compound; system; theory; remark; formation energy relative to the as-built neutral site at charge +2 [eV]; formation energy relative to the as-built neutral site at charge 0 [eV]
regular Si-Si bond near the interface of SiO2 on Si(001) under 1.5% biaxial tension; 1.5 Å into the Si from interface 1, at a site bonded to 1 O + 3 Si, Fermi level at the VBM of Si; HSE06; "one site in one model; not checked against measurements"; 1.83; 0.00